Computed values

P-doped a-Ti0.33Si0.67/Si contact (sample 4, dopant on Si site 1 in plane 3, with 4 Si neighbors) by r2SCAN (our DFT code, unrelaxed, k points: 4) → segregation energy E_seg from the bulk -0.55 eV, ΔSBH for electrons -0.782 eV
C jump in a-SiO2 (model C, path O–Si⁴⁺–O, site 79, θ(Si–O–Si) = 138°, 132°) by HSE06 (VASP, on relaxed structures) → diffusion barrier 2.32 eV
(11-22) grain boundary of ruthenium whose interstitial holes 1 and 2 are both filled by C by LDA (CP2K, on a learned potential's structure) → specific resistance 0.661 fΩ m²
Si migration along the Si⁰–Si³⁺–O path at the Si(110)/SiO2 interface (model H, entry 17, Si–Si bond length 2.34 Å, Si–O–Si bond angle 129°) under -3.0% strain by PET-MAD (a learned potential, repeats: 2x2x1) → energy difference for the hop (final minus initial) -0.02 eV
gallium dopant occupying germanium site 6, surrounded by 3 Ti, 1 Ge and 2 Si, in the film of an a-Ti0.33(Si,Ge)0.67-on-Si0.5Ge0.5 contact (sample 3) by r2SCAN (our DFT code, unrelaxed, k points: 4) → segregation energy E_seg from the bulk -0.49 eV, ΔSBH for electrons 0.048 eV
In-doped a-Ti0.50Si0.50/Si contact (sample 11, dopant on Si site 1 in plane 3, with 4 Si neighbors) by HSE06+SOC → segregation energy E_seg from the bulk -0.82 eV, ΔSBH for electrons 0.178 eV
As-doped a-Ni0.50Si0.50/Si contact (sample 4, dopant on Si site 3 in plane 3, with 4 Si neighbors) by HSE06+SOC → segregation energy E_seg from the bulk -0.77 eV, ΔSBH for electrons -0.826 eV
O/Ir(111) (ε = -1.3%) by the mean of r2SCAN and BEEF-vdW → O adsorption energy at 1/4 ML coverage -1.51 eV, differential adsorption energy of oxygen on going from 1/4 to 1/2 monolayer -1.22 eV, differential O chemisorption energy (1/2 → 1 ML) -0.11 eV, adsorption-induced work-function shift ΔΦ at θ = 1/4 ML 0.29 eV, wavenumber of the perpendicular mode of adsorbed O at 1/4 ML 504 cm-1, energy of surface–subsurface layer interchange in the presence of chemisorbed O 0.00 eV per atom
As in a void on the film side of the a-Ti0.50(Si,Ge)0.50/Si0.5Ge0.5 interface (sample 17, site 3, coordinated by 3 Ti, 2 Ge and 2 Si) by r2SCAN (VASP, unrelaxed, k points: 2) → segregation energy E_seg from the bulk 0.21 eV, ΔSBH for electrons 0.003 eV
Cu Σ9(221) GB + C (interstitial, site 1) by LDA (SIESTA, on a learned potential's structure, single-ζ) → specific resistance 0.521 fΩ m²
Al_Si on the film side of the a-Ti0.62Si0.38/Si contact (sample 2, site 6, coordinated by 9 Ti) by a tunnelling model on HSE06+SOC → log10(ρc [Ω·cm²]) -8.54
Sn for Si in plane 1 (site 1, with 2 Ti and 5 Si as neighbours) at a contact of amorphous Ti0.62Si0.38 on Si, sample 2 by r2SCAN (VASP, unrelaxed, k points: 4, spin orbit: False) → segregation energy E_seg from the bulk 0.36 eV, ΔSBH for electrons -0.025 eV
Cu Σ5(210) GB with S substituted at its small-volume site and a vacancy at its large-volume site by r2SCAN → volume expansion per unit boundary area 1.37 Å, specific resistance 0.852 fΩ m²
W Σ7(123) GB with interstitial O at site 1 by r2SCAN (CP2K, on a learned potential's structure, mesh ang: 28, transmission mesh ang: 130) → specific resistance 1.419 fΩ m²
O adsorbed on monolayer Pt on Ir(111) after exposure to 1 L of O2 at 450 K by kinetic Monte Carlo on the mean of r2SCAN and BEEF-vdW → oxygen coverage 0.00 ML
O2 on Mo(110) with 3/4 ML O* by the mean of r2SCAN and BEEF-vdW → Ea for O2 dissociation 0.00 eV, dissociative ΔE_ads of O2 -6.74 eV, work function prior to adsorption of O2 6.04 eV
S-doped W Σ13(510) GB (interstitial site 1) by LDA (SIESTA, on a learned potential's structure, basis: double-ζ polarised, mesh ang: 28, transmission mesh ang: 130) → specific resistance 1.079 fΩ m²
oxygen on a monolayer of Co on Cu(111) at +3% strain by RPA (VASP, k points: 16) → O adsorption energy at 1/4 ML coverage -2.64 eV
B for Si in plane 3 (site 2, with 4 Si as neighbours) at a contact of amorphous Ni0.50Si0.50 on Si, sample 3 by r2SCAN → dopant-induced volume change -12.3 Å3, remaining energy difference once the dopant is removed 0.00051 eV, residual volume change after dopant removal (absolute value) 0.27 Å3
oxygen on Pt(111) at +2% strain, after 1000 L of O2 at 280 K by r2SCAN (VASP) → chemisorption energy of the last oxygen atoms added -1.37 eV, average E_ads of O -1.37 eV
oxygen on a monolayer of Rh on Os on Re(0001) by the mean of r2SCAN and BEEF-vdW → O adsorption energy at 1/4 ML coverage -1.97 eV, adsorption-induced work-function shift ΔΦ at θ = 1/4 ML 0.59 eV, energy of surface–subsurface layer interchange in the presence of chemisorbed O 0.043 eV per atom
interfacial H diffusion step along O-Si⁴⁺-O in thick Si(001)/SiO2 (model D, site 16, θ(Si-O-Si) = 131° and 139°, q = +1) by HSE06 → formation energy referenced to the atom in crystalline Si and the host in the same charge state -1.63 eV, energy difference for the hop (final minus initial) 0.440 eV, diffusion barrier 1.09 eV
boron dopant occupying germanium site 3, surrounded by 5 Ti, 1 Ge and 1 Si, in the film of an a-Ti0.50(Si,Ge)0.50-on-Si0.5Ge0.5 contact (sample 13) by HSE06 (VASP, unrelaxed, k points: 4) → segregation energy E_seg from the bulk -0.55 eV, ΔSBH for electrons 0.077 eV
Al for Ge in plane 4 (site 4, with 2 Ge and 2 Si as neighbours) at a contact of amorphous Ti0.62(Si,Ge)0.38 on Si0.5Ge0.5, sample 2 by HSE06 (our DFT code, unrelaxed, k points: 2) → segregation energy E_seg from the bulk -0.39 eV, ΔSBH for electrons 0.720 eV